Computed values

| Compound | Symmetry | Case | expt. | Theory | Remark | Result |
|---|---|---|---|---|---|---|
| Hf2C | P-31m | - | - | DFT-HSE06 | - | theoretical E_gap 0.00 eV |
| PtMgLiSb | F-43m | - | - | DFT (LDA) | - | electronic density of states near the Fermi level (within about 0.2 eV) 0.112 states/eV per atom |
| Fr2Se2S | Cmc2_1 | - | - | rMS-RPBEl | doubtful: it relaxed to a cell whose proportions differ from the given one's by over 8% | mean atomic volume 47.5 A^3/atom |
| chalcopyrite-type ZnSiP2 | - | -0.8% uniaxial strain along [100] | unstrained ZnSiP2 (chalcopyrite, I-42d): band gap 2.05 eV (single crystal, 298 K, approximate value) | DFT-HSE06 | - | theoretical E_gap 2.06 eV |
| TiKO3 | C2/m | on the lattice of KHfO3 | - | DFT-PBEsol | without LO-TO splitting | maximum zone-center phonon frequency (no LO-TO splitting) 841 cm⁻¹ |
| NaSbS2 | R3m | - | - | DFT-HSE06 | - | formation energy from the elements -0.62 eV/atom |
| ordered Zn0.5Cd0.25Hg0.25S0.75Se0.25 | Amm2 | +0.75% biaxial strain in the (100) plane | - | DFT-PBEsol | - | lowest zone-centre optic mode frequency (negative when imaginary) 30.45 cm⁻¹ |
| NiAu | Pm-3m | - | - | DFT-HSE06 | without LO-TO splitting | maximum zone-center phonon frequency (no LO-TO splitting) 205 cm⁻¹ |
| TaNb2N3 | P31m | on the lattice of TaW2N3 | - | rev-vdW-DF2 | - | electronic density of states near the Fermi level (within about 0.4 eV) 0.340 states/eV per atom |
| GaNiAu2 | P4/mmm | - | - | OFR2 | - | mean atomic volume 14.7 A^3/atom |
| PtSnTiS6 | P3m1 | - | - | mBEEF | - | theoretical minimum direct energy gap 0.683 eV |
| SnAlTi4 | C2/m | - | - | DFT-r2SCAN | - | electronic density of states near the Fermi level (within about 0.2 eV) 0.622 states/eV per atom; direction-averaged ωp 3.415 eV; (ρλ)_avg over directions 17.41 10⁻¹⁶ Ω m² |